Simulation summary

When CdZn₂As₂ in R3̄m, No. 166 is calculated with HSE12s, the theoretical band gap is 0.00 eV. We ran GGA-PBEsol on Ti₂VC₃ in Immm, No. 71 and found that its volume is 9.5 Å³/atom. When Y₂AgGe in Amm2, No. 38 (with the lattice vectors of Y₂AgSi) is calculated with WC, the density of states within about 0.2 eV of the Fermi level is 0.728 states/eV per atom and the mean Fermi velocity is 2.652 10⁵ m/s. When Sc₂TiGaC in P4/mmm, No. 123 is calculated with r²SCAN, the lowest optical phonon at the zone centre (negative if imaginary) is 125.8 cm⁻¹. When RuCuP in F4̄3m, No. 216 (with the lattice vectors of RuPdP) is calculated with GGA-PBEsol, the density of states within about 0.2 eV of the Fermi level is 0.531 states/eV per atom, the mean Fermi velocity is 5.837 10⁵ m/s, the Drude plasma energy (mean over directions) is 6.302 eV and the resistivity times mean free path, ρλ (mean over directions) is 8.336 10⁻¹⁶ Ω m². When InSbTe₄ in C2/m, No. 12 is calculated with GGA-PBEsol, the shortest distance from In to its first shell of neighbours is 2.991 Å and the longest distance from In to its first shell of neighbours is 3.037 Å. When Pb₃Ge₂HgTe₆ in C2/m, No. 12 is calculated with r²SCAN (remark: without LO-TO splitting), the highest zone-center phonon frequency is 122 cm-1. When Ti₂SiGe₃ in C2, No. 5 is calculated with LDA (remark: doubtful: it includes the strain energy of another functional's geometry), the formation energy is -0.54 eV/atom.